Simulation summary

According to r2SCAN with HSE06 band edges, a missing germanium atom in triclinic strontium germanate (SrGeO3) (space group P-1) (Wyckoff 2i, x = 0.25, y = 0.79, z = 0.71, growth conditions giving the defect its lowest formation energy) has a formation energy for EF in the middle of the band gap of 4.26 eV.
At the r2SCAN+rVV10 with HSE06 band edges level, a germanium antisite on the indium site in tetragonal CdIn2GeAs4 (space group I-42m) (in the growth limit that most favours this defect) shows a formation energy for EF in the middle of the band gap of 0.08 eV.